- CsLuTh3As5 in R3m: PBE heat of formation -1.20 eV per atom
- orthorhombic Li2ZnCl4 (lithium tetrachlorozincate) in Cmmm: r2SCAN heat of formation -1.76 eV per atom
- cubic KFe(CN)3 in Fm-3m: r2SCAN+rVV10 heat of formation -0.17 eV per atom
- KHg2-type SrAl2: r2SCAN heat of formation -0.30 eV per atom
- CuGaAl in R-3m: r2SCAN heat of formation -0.15 eV per atom
- tetragonal RbAlF4 (rubidium tetrafluoroaluminate) in P4/mbm: r2SCAN heat of formation -3.67 eV per atom
- orthorhombic CsAu2Ge2 in Cmcm: PBE heat of formation -0.21 eV per atom
- tetragonal BaSc2Rh4 in P4/mmm: r2SCAN heat of formation -0.43 eV per atom
- hexagonal CaMgNi in P-62m: r2SCAN heat of formation -0.06 eV per atom
- YSeF in Pmmn: HSE06+D3 heat of formation -3.01 eV per atom
- orthorhombic LuNiSi in Pnma: r2SCAN heat of formation -0.87 eV per atom
- orthorhombic lanthanum dititanate in Cmc2_1: r2SCAN heat of formation -3.63 eV per atom
- hexagonal Sm3Sc3Pd2Pt in P-62m: r2SCAN heat of formation -0.73 eV per atom
- tetragonal TiCoGa4Ge in P4/mmm: PBE heat of formation -0.24 eV per atom
- tetragonal Ga2SnTe4 in I-4: r2SCAN heat of formation -0.29 eV per atom
- triclinic BaGa2GeSe6 (BGGSe) in P1: r2SCAN+rVV10 heat of formation -0.99 eV per atom